NiF<sub>2</sub>, free-standing 2D crystal by PW91+U -> magnetization M 0.67 Bohr magnetons per atom
GeSi4C5 (R3m), +3% biaxial strain in the (0001) plane by DFT-LDA -> harmonic mean of the directional hole effective masses 0.553 m_e